| Compound | Space group | Case | Method | Remark | Result |
|---|---|---|---|---|---|
| baddeleyite-type HfO2 | - | interstitial H atom complexed with a substitutional Y impurity at the Hf site, net spin moment: 1 μB for charge -1, 0 μB for charge -2, metastable defect configuration for charge -2 | DD-r2SCAN | one charge is never the lowest (negative U); a lower electronic state was found; the pair isn't bound at some charges; such values missed their lab check | vertical photoionization energy (electron release from charge -2) 1.11 eV |
| monoclinic ZrO2 | P21/c | La on Zr's site, net spin 1 μB at charge 0 and 0 μB at charge -1 | DD-r2SCAN | the same atoms are lower as another defect; the host also self-traps holes; such values missed their lab check | vertical photoionization energy (hole release from charge 0) 2.76 eV |
| alpha-quartz SiO2 | P3221 | S on O's site next to Zr on Si's site, net spin 0 μB at charge 0 and 1 μB at charge -1 | HSE06 | such energies were too low in their lab check | vertical photoionization energy (electron release from charge -1) 2.02 eV; vertical emission energy if radiative (hole capture at charge -1) 5.80 eV |
| diamond cubic Si | Fd-3m, no. 227 | Si self-interstitial complexed with substitutional Au, spin magnetic moments of 0 and 1 μB in charge states +1 and 0, respectively | DD-r2SCAN | it has rearranged away from the named sites; one charge is never the lowest (negative U); such values missed their lab check | vertical photoionization energy (electron release from charge 0) 0.39 eV; vertical emission energy if radiative (hole capture at charge 0) 0.75 eV |
| β-Ga2O3 | C2/m | C on O's site next to a vacancy of O, on the O site with 3 Ga neighbours at a mean 1.91 Å and the O site with 4 Ga neighbours at a mean 2.01 Å, net spin 0 μB at charge 0 and 1 μB at charge -1 | DD-r2SCAN | one charge is never the lowest (negative U); such values missed their lab check | vertical photoionization energy (electron release from charge -1) 2.78 eV |
| hexagonal La2O3 | - | substitutional Sn impurity at the La site, net spin moment: 0 μB for charge +1, 1 μB for charge 0, metastable defect configuration for charge 0 | HSE06 | one charge is never the lowest (negative U); such energies were too low in their lab check | vertical photoionization energy (electron release from charge 0) 3.93 eV |
| HfZrO4 | Pc, no. 7 | interstitial H atom complexed with a substitutional Mg impurity at the Hf site, net spin moment: 1 μB for charge 0, 0 μB for charge -1, metastable defect configuration for charge -1 | r²SCAN | one charge is never the lowest (negative U); the host also self-traps holes; such energies were too low in their lab check | vertical photoionization energy (hole release from charge 0) 1.48 eV |
| zincblende ZnS | F-43m, no. 216 | substitutional P impurity at the S site, spin magnetic moments of 0 and 1 μB in charge states +1 and 0, respectively | r²SCAN | the spin is unsure; one charge would lose its carrier to a band; such energies were too low in their lab check | vertical photoionization energy (hole release from charge +1) 2.68 eV |
| sapphire (Al2O3) | - | substitutional W impurity at the Al site, spin magnetic moments of 0 and 1 μB in charge states -3 and -4, respectively | DD-r2SCAN | one charge is never the lowest (negative U); a lower electronic state was found; an unsure charge correction; a lower state was found; such values missed their lab check | vertical photoionization energy (electron release from charge -4) 3.61 eV; vertical emission energy if radiative (hole capture at charge -4) 6.54 eV |
| CaF2 | Fm-3m | vacancy of F, net spin 0 μB at charge +1 and 1 μB at charge 0 | HISS | such values missed their lab check | vertical photoionization energy (electron release from charge 0) 4.03 eV; vertical emission energy if radiative (hole capture at charge 0) 6.57 eV; vertical photoionization energy (hole release from charge +1) 10.58 eV |
| InGaZnO4 | P2/m, no. 10 | vacancy on the Ga sublattice complexed with a substitutional Al impurity at the Ga site, cation-ordered structure, total magnetic moment 1 μB for q = 0 and 0 μB for q = -1 | DD-r2SCAN | one charge is never the lowest (negative U); such values missed their lab check | vertical photoionization energy (electron release from charge -1) 3.16 eV; vertical emission energy if radiative (hole capture at charge -1) 0.92 eV |
| zincblende SiGe | F-43m, no. 216 | substitutional Zn impurity at the Si site, ordered compound, not a random alloy, M_tot(q = 0) = 2 μB, M_tot(q = -1) = 1 μB | r²SCAN | the spin is unsure; depends on the cell's size; such energies were too low in their lab check | vertical photoionization energy (electron release from charge -1) 0.68 eV; vertical emission energy if radiative (hole capture at charge -1) 0.09 eV |
| C-type Sc2O3 | - | substitutional F impurity at the O site, spin magnetic moments of 1 and 0 μB in charge states 0 and -1, respectively | HISS | such values missed their lab check | vertical photoionization energy (electron release from charge -1) 1.55 eV; vertical emission energy if radiative (hole capture at charge -1) 5.10 eV |
| hexagonal BN | - | substitutional O impurity at the N site, spin magnetic moments of 0 and 1 μB in charge states +1 and 0, respectively | HISS | such values missed their lab check | vertical photoionization energy (electron release from charge 0) 2.63 eV; vertical emission energy if radiative (hole capture at charge 0) 3.63 eV |
| c-In2O3 | - | substitutional Zn impurity at the In site, 6-fold O-coordinated In site, mean distance 2.19 Å, total magnetic moment 2 μB for q = +1 and 1 μB for q = 0 | r²SCAN | the same atoms are lower as another defect; the host also self-traps holes; such energies were too low in their lab check | vertical photoionization energy (hole release from charge +1) 0.37 eV |
| rutile (TiO2) | - | substitutional Os impurity at the Ti site, spin magnetic moments of 0 and 1 μB in charge states +4 and +3, respectively | r²SCAN | an unsure charge correction; depends on the cell's size; the host also self-traps holes; such energies were too low in their lab check | vertical photoionization energy (hole release from charge +4) 1.05 eV |
| cubic AlAs | - | substitutional O impurity at the As site, spin magnetic moments of 1 and 0 μB in charge states 0 and -1, respectively | r²SCAN | such energies were too low in their lab check | vertical photoionization energy (electron release from charge -1) 1.40 eV; vertical emission energy if radiative (hole capture at charge -1) 0.41 eV |
| wurtzite BeO | P63mc | B on Be's site, net spin 0 μB at charge -3 and 1 μB at charge -4, in a metastable form at charge -4 | r²SCAN | the same atoms are lower as another defect; an unsure charge correction; such energies were too low in their lab check | vertical photoionization energy (electron release from charge -4) 2.33 eV; vertical emission energy if radiative (hole capture at charge -4) 6.23 eV |
| 4H-SiC | - | C self-interstitial complexed with a substitutional S impurity at the C site, C_h site, net magnetic moment 0 μB when the charge is 0 and 1 μB when it is -1 | HISS | it has rearranged away from the named sites; such values missed their lab check | vertical photoionization energy (electron release from charge -1) 0.81 eV; vertical emission energy if radiative (hole capture at charge -1) 2.87 eV |
| wurtzite GaN | P6_3mc, no. 186 | interstitial H atom complexed with a substitutional F impurity at the N site, spin magnetic moments of 0 and 1 μB in charge states +3 and +2, respectively | HSE06 | one charge is never the lowest (negative U); the pair isn't bound at some charges; such energies were too low in their lab check | vertical photoionization energy (electron release from charge +2) 1.85 eV; vertical emission energy if radiative (hole capture at charge +2) 1.37 eV |